antiferrodistortive STO (100), 10.9 Å film; PBE; CBM depth below vacuum 3.79 eV; vs lab value: SrTiO3 (perovskite, Pm-3m): electron affinity = 4.1 eV
Co4GeSi3 (space group R3), neutral Ge-on-Co antisite (next to 6 Co, 1 Ge and 6 Si), 32-atom cell, from the pure elements; PBE (remark: doubtful: it includes the strain energy of another functional's geometry); E_form 4.62 eV
CuAlCl4 (space group P-42c), Hg substituting for Al, 1 in 4; LDA; net spin magnetization integrated over the cell 1 μB; largest atomic spin magnetic moment 0.179 μB
marcasite iron ditelluride (001), 5.8 Å film; PBEsol (remark: doubtful); DOS within ~0.2 eV of E_F 1.283 states/eV per atom
ordered InSb0.5As0.5 (010) (space group Cm, No. 8), 20.1 Å film; LDA; CBM depth below vacuum 4.44 eV
SnC, sheet; PBE; average two-dimensional elastic modulus E_2D 99.18 N/m
copper monoselenide (110) (space group F-43m, No. 216), 5.7 Å film; PBEsol; WF 5.64 eV
Y2PtPdBi2 (space group R3m, No. 160); PBEsol (remark: doubtful); G_H 42.86 GPa; VRH Young's modulus 111.7 GPa; elastic modulus C11 152.5 GPa; elastic modulus C12 64.53 GPa; elastic modulus C13 66.61 GPa; elastic modulus C33 151.8 GPa
fcc calcium (110) (space group Fm-3m, No. 225), 17.4 Å film; PBE (remark: doubtful: it includes the strain energy of another functional's geometry); E_surf 0.56 J/m²
CrTiHfN3 (110) (space group I4mm, No. 107), 8.6 Å film; PET-OMat-S (machine-learned potential); E_surf 0.96 J/m²
A-lanthana (0001), 18.1 Å film; PBEsol; CBM depth below vacuum 1.61 eV; vs lab value: La2O3 (P-3m1): electron affinity = 1.9 eV
antimony sulfide (space group R-3m, No. 166), two-dimensional structure, 1 layer; r2SCAN+D3(BJ); calculated direct gap E_g,dir 1.148 eV; vs lab value: bulk Sb2S3 (Pnma): smallest direct gap = 1.72 eV (single crystal, direct, optical absorption)